According to r2SCAN, a Gd-on-Ga substitution in GaN has a distance from the Gd atom to its nearest neighbour, N (charge 0) of 2.19 Å and a displacement of the Gd atom from the lattice site (charge 0) of 0.03 Å.

At the DD-RSH-CAM level, Gd on Si's site in β-Si3N4 (space group P63/m) (remark: this charge state isn't settled) shows a distance from the Gd atom to its nearest neighbour, N (charge -1) of 2.13 Å and a displacement of the Gd atom from the lattice site (charge -1) of 0.17 Å.

At the HSE06 level, a Gd-on-Si substitution in orthorhombic Si2CN4 (space group Aea2) shows a distance from the Gd atom to its nearest neighbour, N (charge +3) of 2.20 Å, a displacement of the Gd atom from the lattice site (charge +3) of 2.26 Å, a distance from the Gd atom to its nearest neighbour, N (charge 0) of 2.23 Å, a displacement of the Gd atom from the lattice site (charge 0) of 1.03 Å, a distance from the Gd atom to its nearest neighbour, N (charge -1) of 2.24 Å and a displacement of the Gd atom from the lattice site (charge -1) of 0.77 Å.

At the DD-RSH-CAM level, a Gd-on-Al substitution in AlN shows a distance from the Gd atom to its nearest neighbour, N (charge +1) of 2.17 Å, a displacement of the Gd atom from the lattice site (charge +1) of 0.15 Å, a distance from the Gd atom to its nearest neighbour, N (charge 0) of 2.19 Å and a displacement of the Gd atom from the lattice site (charge 0) of 0.05 Å.